Calculated properties

intermetallic Ir2Co3Ni in #12, +2.4% uniaxial strain along [001]
functional: GGA-PBE
density of states within about 0.2 eV of the Fermi level: 1.306 states/eV per atom
spin polarisation near the Fermi level: -19.07 %
largest spin moment on one atom: 1.667 μB

TiPdNi2Si4 (titanium palladium nickel silicide) in #6
functional: GGA-PBEsol
density of states within about 0.2 eV of the Fermi level: 0.575 states/eV per atom

ordered W0.5Mo0.5O3 in #103, -1.5% biaxial strain in the (100) plane, other dimensions held
functional: GGA-PBEsol
remark: without LO-TO splitting
top optical phonon: 1044 cm⁻¹

Li2Pt7Pd7 in C2
functional: PET-OMat-S (machine-learned potential)
remark: without LO-TO splitting
top optical phonon: 340 cm⁻¹